Computed values

compound & case & functional & remark & quadrupole coupling C_Q of ¹⁷O [MHz] \\
\hline
amorphous InGaZnO4 (cooled at 3 K/ps) & O atom (bonded to 2 Ga and 2 Zn; to 2 Ga and 1 Zn without the defect; 3.68 Å from the defect) at interstitial H (charge -1; as a hydroxyl; nearest metals Ga at 2.4 Å, Zn at 2.5 Å, Zn at 2.6 Å, In at 2.7 Å and In at 2.8 Å) & LAK on r²SCAN geometries & such values missed their lab check; a learned potential made the glass; metals trap two of the electrons, and in HSE06 such forms are almost never as stable as charge +1; includes a lasting rearrangement of the glass & 2.74 \\